At the DFT (PBEsol) level, Mg₂ZnHgTe₄ (No. 6) (remark: doubtful) shows a mean high-frequency relative permittivity of 8.216 and an isotropically averaged refractive index n(λ → ∞) of 2.866.

According to DFT (PBEsol), CsLiTeBr₆ (No. 149) has a mean high-frequency relative permittivity of 3.627, an isotropically averaged refractive index n(λ → ∞) of 1.904 and an optical birefringence (extraordinary minus ordinary) of -0.219.

According to SG4, ordered Al₀.₂₅In₀.₇₅O (No. 38) (remark: doubtful) has a mean high-frequency relative permittivity of 5.343 and an isotropically averaged refractive index n(λ → ∞) of 2.312.

According to DFT (PBEsol), Na₂Pb₂S₃ (No. 12) has a mean high-frequency relative permittivity of 6.754 and an isotropically averaged refractive index n(λ → ∞) of 2.599.